gas-phase DEA reaction BHCl + e⁻ → BH⁻ + Cl; CCSD(T)//ωB97X-D3(BJ) (remark: not checked against measurements); reaction threshold energy from thermochemistry at 0 K 4.18 eV
corundum (Al2O3), F(O) center, charge -1, atom: Al with 4 O at 1.86 to 2.42 Å and 1 F at 1.91 Å, 1.5 Å from the defect; PBEsol ΔSCF on r²SCAN geometries (remark: such values missed their lab check, which had only other elements); binding-energy shift of the Al 2p photoemission peak from its position in the defect-free material -0.90 eV
reaction Cu(dmap)2* → Cu(CH3N(CH3)CH2CH(CH2)O)(dmap)* + H* on Al-terminated θ-CuAl2(001) precovered with 15.9 Al per nm², 1.83 nm² cell, dmap: 1-dimethylamino-2-propoxide; harmonic transition-state theory on RPBE//rev-vdW-DF2 (remark: the surface itself rearranges; only an estimate, as no saddle converged; may be too fast, as any rise to the separated fragments isn't counted); log10 of the reactive sticking coefficient at 300 °C -5.1
initially clean cubic TaN(100) after adsorption of 10.4 Cl atoms per nm², reaction HCl(g) → Cl(surface) + 1/2 H2(g), lateral cell area of 0.77 nm²; r²SCAN+rVV10 (remark: not checked against measurements; a rebuilt layer, which a real surface needn't reach; r2SCAN+rVV10's magnetism here may be an artefact; the slab may be too thin; the starting surface has a lower form); coverage-averaged reaction energy, 0 → this coverage -1.66 eV